Simulation summary

compound & space group & system & functional & remark & result \\
\hline
non-crystalline In-Ga oxide of metal composition In:Ga = 2:1 & - & O atom (bonded to 2 In and 1 Ga at 1.91 to 2.20 Å), quenched structure 3, no defects & r2SCAN with semicore states & such values missed their lab check; a learned potential made the glass & electric quadrupole coupling constant C_Q of the O-17 nucleus 3.96 MHz \\
baddeleyite-type HfO₂ & - & Mg–H defect pair (Mg_Hf–Hᵢ), N↑ − N↓ equivalent to 1 μB at q = -2 and 0 μB at q = -3, higher-lying local minimum at q = -2 & HISS + one-dimensional multiphonon theory with HSE06 coupling & one charge is never the lowest (negative U); the pair isn't bound at some charges; one vibration describes it poorly; the carrier changes its orbital on the way; such values missed their lab check badly, and real capture can be far faster & direct non-radiative multiphonon capture cross-section for electrons at 300 K, defect initially in charge state -2 3.6e-22 cm² \\
aqueous Ge–O bond-breaking reaction between H2O and Ge(OH)₃-OSiH₃ (a molecular model of the oxide of SiGe) & - & in neat water with 4 additional explicit waters, associative route & PBE0-D3(BJ)/SMD//B3LYP-D4 & this method missed its lab check; the change with temperature is unreliable & decadic logarithm of the Eyring–Polanyi rate per bond in s⁻¹ at 80 °C in neat water 3.7; decadic logarithm of the Eyring–Polanyi rate per bond in s⁻¹ at 160 °C in neat water 3.2 \\
4H-SiC & - & Mg–P defect pair (MgSi–PC), 4H polytype, charge -1, on the C site with 4 Si at 1.89 Å and the Si site with 4 C at 1.88 to 1.89 Å, atom: Mg with 4 C at 2.04 to 2.58 Å and 1 P at 2.32 Å, part of the defect & HSE06 ΔSCF on r2SCAN geometries & such values missed their lab check, which had only other elements; the frozen core may make Mg's shifts 10 to 20% too large & Mg 2p BE shift referenced to the magnesium-on-silicon defect with charge -2 0.54 eV \\
Al(C₂H₅)₃* ⟶ Al(C₂H₅)₂* + C₂H₅* on Al/Ni-terminated NiAl(110) with an acetylacetonate areal density of 1.2 per nm² & - & 1.64 nm² cell, acac: acetylacetonate & optB88-vdW//rev-vdW-DF2 & the same calculation in rev-vdW-DF2 missed its lab check on clean surfaces' barriers; the clean surface's cell may differ in width & transition-state destabilization relative to the clean surface, both energies referenced to the gas (positive = less stable) -0.04 eV \\
wurtzite-structure CdSe (P6₃mc) with an Ga concentration of 1.1×10²¹ cm⁻³, i.e. 6.25% of the Cd replaced & - & periodic dopant array, charge state q = 0, cell fixed to the undoped r2SCAN+rVV10 lattice, no SOC & LAK on r2SCAN geometries & not checked against measurements & doping-induced shift of the lowest level of the split conduction band edge -0.287 eV; spectral weight of the lowest sublevel of the split CBM 83 %; change in energy on doping of the second-lowest level arising from the conduction band edge splitting 0.745 eV; spectral weight of the second-lowest sublevel of the split CBM 15 % \\
amorphous In-Ga-Zn-O (In:Ga:Zn = 3:2:1) & - & Zn atom (bonded to 4 O; 2.84 Å from the defect) at an O vacancy holding two H (charge +2; as one H on metal and a hydroxyl; the missing O was bonded to 2 In and 1 Ga; nearest metals In at 2.0 Å, In at 2.1 Å, Ga at 2.8 Å, Ga at 3.0 Å and Ga at 3.4 Å) & r2SCAN meta-GGA & such values missed their lab check; a learned potential made the glass; the sign means little, as η is near 1 & ⁶⁷Zn quadrupole coupling constant (C_Q) 22.4 MHz; η (EFG) 0.91 \\
Aurivillius-phase SrBi₂Ta₂O₉ & Cmc2₁ & W-for-Sr substitution (WSr) & DD-RSH-CAM & a further charge may be stable & highest stable charge state 4 e; lowest thermodynamically stable charge state 0.00 e \\
rutile GeO₂ & P4₂/mnm & As-for-O substitution (AsO) & r2SCAN with HSE06 band edges & the host's gap may be too narrow; this method missed its lab check & E(+/0) - E_VBM 2.60 eV; E_CBM - E(+/0) 1.15 eV \\
Si₃N₄ on polar Al₀.₂₅Ga₀.₇₅N surfaces & - & N dangling bond (backed by two Al and one Ga) (charge -1; 0.9 Å into the Al0.25Ga0.75N from the interface at the N face (000-1) of Al0.25Ga0.75N; nearest its centre are N at 0.0 Å, Al at 1.8 Å and Al at 1.8 Å) in a stack & PBEsol on HSE06 geometries & atoms' shifts narrowly missed their lab check; one small model of the interface & defect-induced N 1s XPS binding energy shift in the initial-state approximation for the one atom of the lower-valued of 2 types located 3.1 Å from the center of the defect -0.61 eV; initial-state ΔBE(N 1s) due to the defect (avg. of 2 atoms, higher ΔBE of 2 site types 3.1 Å from defect center) -0.43 eV; defect-induced N 1s XPS binding energy shift in the initial-state approximation for the one atom of the lower-valued of 2 types located 3.2 Å from the center of the defect -0.46 eV; defect-induced chemical shift of the nitrogen 1s binding energy (initial state, one atom, higher-valued of 2 environments at 3.2 Å from the defect centre) -0.40 eV; defect-induced initial-state N 1s core-level shift for one atom 3.3 Å from the defect center -0.48 eV \\
wurtzite ZnO & P63mc & Cu on Zn's site next to S on O's site, charge 0, spin 1/2, about Cs symmetry, nucleus: O with 4 Zn at 1.97 to 1.98 Å, 5.4 Å from the atom with the most spin & PBEsol on HSE06 geometries & the sign means little, as η is near 1 & CQ(¹⁷O) -0.38 MHz \\
the aqueous cleavage of the Si-C bond of Si(OH)2F-CH2SiH3 (a cluster model of SiC or SiCO) by HF with H3O⁺ & - & 3 further explicit waters, etchant at 1 mol/L, its parts already together, an alternative to the lowest path found, associative path & r2SCAN-D4/SMD//B3LYP-D4 & this method missed its lab check & overall free-energy barrier ΔG‡ (25 °C, largest climb from the reactants or any earlier minimum) 139.5 kJ/mol \\
compacted amorphous SiO₂ & - & reaction Si-O + HCl → Si-Cl + H-O of one molecule with one Si-O bond, for one representative 1.62 Å Si–O bond, attacked Si coordinated by 4 O, leaving O by 2 Si, Si–O–Si angle 139° & r2SCAN on r2SCAN+rVV10 geometries & not checked against measurements; the glass is a bond-switching model & E(pre-reaction complex) − E(empty glass) − E(free molecule) 1.05 eV \\
InGaZnO4 & P2/m & W on In's site next to interstitial O, with its cations ordered, on the In site with 6 O neighbours at a mean 2.19 Å, net spin 0 μB at charge +3 and 1 μB at charge +2, in a metastable form at charge +3 & HSE06 hybrid DFT & a lower electronic state was found; one charge is never the lowest (negative U); the carrier changes its orbital on the way; such barriers missed their lab check, and real ones can be far lower & electron capture barrier Eb (classical, CCD, initial charge state q = +3) 0.00 eV; classical hole capture barrier at charge +2 from the configuration coordinate diagram 0.22 eV \\
cubic In₂O₃ & - & C–Mo defect pair (CO–MoIn), charge +1, on the In site with 6 O at 2.13 to 2.23 Å, atom: O with 1 Mo at 1.95 Å and 3 In at 2.26 to 2.38 Å, 2.0 Å from the defect & r2SCAN ΔSCF & such values missed their lab check & EB(O 1s) − EB(O 1s, perfect crystal) 0.77 eV; initial-state component of the oxygen 1s XPS chemical shift, referenced to the defect-free host 1.01 eV; screening contribution to the O 1s binding-energy shift with respect to the pristine crystal -0.24 eV \\
polar orthorhombic ZrO₂ (space group Pca2_1) with 3.12% of the cations replaced by Al and 3.12% by V & - & zero stress, one Zr₃₀AlVO₆₄ special quasirandom structure (SQS) & r2SCAN meta-GGA & not checked against measurements & B_VRH 183 GPa; shear modulus (Voigt–Reuss–Hill average) 90 GPa \\
W2N & I41/amd & Os migration by the interstitial mechanism & r2SCAN meta-GGA & - & osmium Bader net charge in the minimum-energy state -1.06 e; magnetic moment of Os in the lowest-energy state 0 μB; relaxation volume Ω_rel of the lowest-energy state 26.1 Å3; closest Os-W contact in the lowest-energy structure 2.31 angstrom; closest Os-N contact in the lowest-energy structure 2.90 angstrom \\
Ag & Fm3̄m & Os diffusion by exchange with a vacancy, occupying the Ag lattice site, associated with a missing Ag atom & RPBE on r2SCAN geometries & not checked against measurements & migration energy for three-dimensional diffusion 1.38 eV; highest saddle-point energy for solute jumps, relative to the most stable solute–vacancy pair 1.38 eV; vacancy–solute binding energy, positive for attraction 0.04 eV \\
interfacial Ag in the Mo(110)/N-TaN(0001) coincidence interface (N-terminated TaN, WC structure type) & - & one solute atom per 1.05 nm², with TaN strained 1.4% and -0.7% to fit a 15:14 surface-cell match at 0.4° rotation & DFT (PBEsol) & not checked against measurements; an idealized interface, with no sites tried inside the TaN & lowest segregation energy, referenced to a substitutional site in bulk Mo (negative values favour segregation) -0.48 eV \\
otherwise hydrogen-covered InN(0001) surface & - & reaction CH3* + H* → CH2* + H2(g) (elimination from an adsorbed fragment; the group's H leaves with the other site's H) at two neighbouring top atoms (In-CH3 and In-H), 0.75 ML H coverage, 1.30 nm² surface cell & transition-state theory on RPBE//r2SCAN+rVV10 & not checked against measurements & lg(k/s⁻¹) at 400 °C -4.8; lg(k/s⁻¹) at 550 °C -1.9; lg(k/s⁻¹) at 700 °C 0.1 \\
Ga₂O₃ (amorphous) & - & Ga atom (bonded to 5 O; 3.74 Å from the defect) at an O vacancy (charge +2; the missing O was bonded to 4 Ga; nearest metals Ga at 2.1 Å, Ga at 2.2 Å, Ga at 2.3 Å, Ga at 2.5 Å and Ga at 3.4 Å) & r2SCAN meta-GGA & not checked against measurements; a learned potential made the glass; without the cell's charged background, about 0.2 eV higher per unit of positive charge; with the core hole its sign may differ & initial-state Ga 1s core-level shift (CLS) from the mean Ga binding energy in the defect-free film 0.20 eV; ΔEB(Ga 1s, initial state) with respect to the same site in the defect-free cell 0.21 eV \\
amorphous In-Ga-Zn oxide (In:Ga:Zn = 1:2:1) & - & O atom (bonded to 2 Ga and 1 Zn at 1.84 to 1.94 Å), defect-free, quenched sample 5 & LAK on r2SCAN geometries & such values missed their lab check; a learned potential made the glass & electric quadrupole coupling constant C_Q of the O-17 nucleus 5.69 MHz \\
vacant O site near the boundary between non-crystalline HfO₂ and non-crystalline SiO₂ & - & 2.0 Å into the amorphous HfO2 from interface 2, total charge +1, reaction: H in the O vacancy → the vacancy + H on a nearby anion & HSE06 hybrid DFT & one path at one site in one model; not checked against measurements & forward activation energy 3.23 eV; backward barrier 0.78 eV; reaction energy 2.45 eV \\
IrO₂ & P4₂/mnm & dissolved Pt, rich limits from the elemental reference phases or the onset of spontaneous vacancy formation, neglecting secondary compound phases & optB86b-vdW on r2SCAN geometries & not checked against measurements; this route is in doubt & activation energy for interstitial diffusion at equilibrium under Ir-rich conditions, referenced to the most stable site 5.44 eV; activation energy for interstitial diffusion at equilibrium under O-rich conditions, referenced to the most stable site 8.28 eV \\
V_Ga near the SiO₂/GaN(11̄00) interface & - & depth 3.4 Å in GaN from interface 2, 4 N nearest neighbours & HISS & one site in one model; a metastable level in HSE06; a broken-symmetry spin state; the same calculation in HSE06 missed its lab check & Fermi level position above the GaN VBM where the stable charge state changes between +1 and 0 1.45 eV \\
otherwise bare anatase TiO₂(001) slab carrying 3.1 adsorbed HBr per nm² & - & surface unit cell of 1.28 nm² & r2SCAN+rVV10 & a rebuilt layer, which a real surface needn't reach; the starting surface has a lower form & mean QTAIM (Bader) atomic charge in the starting surface, surface Ti subsequently bonded to 1 added Br 2.29 e; mean Bader charge of surface Ti bonded to 1 added Br, after modification 2.26 e; mean d(Ti–O) of intact back bonds, pre-modification, surface Ti receiving 1 added Br 1.933 angstrom; average length of the unbroken Ti–O back bonds after surface modification, for surface Ti atoms with 1 added Br attached 1.924 angstrom \\
amorphous In-Ga-Zn-O (In:Ga:Zn = 2:3:1) & - & Ga atom (neighbours O at 1.88, 1.95, 1.97 and 2.03 Å; H at 1.58 Å; nearest metal Ga at 2.99 Å; 1.58 Å from the defect) at an O vacancy holding two H (charge 0; as two H on metals; the missing O was bonded to 1 In, 2 Ga and 1 Zn; nearest metals Ga at 2.0 Å, Ga at 2.2 Å, In at 2.3 Å, Zn at 2.8 Å and Ga at 3.4 Å) & r2SCAN ΔSCF & not checked against measurements; a learned potential made the glass & Ga 2p core-level shift (CLS) from the mean Ga binding energy in the pristine film -0.31 eV \\
exchange reaction HfHI₃(g) + AlH₃(g) → HfH₂I₂(g) + AlH₂I(g) & - & - & collision-limit rate theory on ωB97M-V//ωB97X-D3(BJ) & not checked against measurements; no saddle was found, and the real rate may be far lower; the pair may be trapped as a complex & log10 of an upper limit on the reaction probability per collision at 100 °C in the high-pressure limit -4.8; log10 of an upper limit on the reaction probability per collision at 200 °C in the high-pressure limit -3.5; log10 of an upper limit on the reaction probability per collision at 300 °C in the high-pressure limit -2.6; log10 of an upper limit on the reaction probability per collision at 400 °C in the high-pressure limit -1.9 \\
gaseous Ti(OMe)3(OSiMe3) & - & name: trimethoxo(trimethylsiloxo)titanium & ωB97X-D3(BJ) & - & minimum center–ligand bond length r(Ti–O) 1.791 angstrom; largest Ti–O separation between centre and ligand 1.807 angstrom; min ∠O-Ti-O 108 deg; largest O–Ti–O bond angle 111 deg \\
Ca-Hf co-doped h-BN-like AlN (8.33% Ca, 8.33% Hf of cation sites), constrained to be planar & - & 0% biaxial strain relative to the wurtzite phase's (0001) plane, one Al₄₀Ca₄Hf₄N₄₈ SQS cell & DFT-LDA & the same calculation in HSE06 missed its lab check & theoretical bandgap (counting any defect levels) 1.7 eV \\
gaseous InClBr2 & - & name: dibromochloroindium & binary-encounter-Bethe (BEB) theory on G0W0 levels//ωB97X-D3(BJ) & not checked against measurements & ⟨σ_ion v⟩ for Maxwellian electrons at kT_e = 2 eV 3.8e-16 m³/s; ⟨σ_ion v⟩ for Maxwellian electrons at kT_e = 3 eV 3.5e-15 m³/s; ⟨σ_ion v⟩ for Maxwellian electrons at kT_e = 5 eV 2.3e-14 m³/s; ⟨σ_ion v⟩ for Maxwellian electrons at kT_e = 10 eV 1.2e-13 m³/s \\
MgO & Fm-3m & Li on Mg's site next to a vacancy of Mg, charge -1, spin 1, about C2v symmetry, nucleus: O with 6 Mg at 2.08 to 2.14 Å, 2.93 Å from the atom with the most spin, mean of 4 alike & HSE06 hybrid DFT & - & ¹⁷O principal hyperfine coupling constant (smallest in magnitude) 1.10 MHz; oxygen-17 hyperfine interaction tensor eigenvalue with the middle absolute value 1.13 MHz; ¹⁷O A-tensor eigenvalue of largest magnitude -5.09 MHz; core-polarization contribution to the ¹⁷O isotropic hyperfine coupling constant 1.60 MHz \\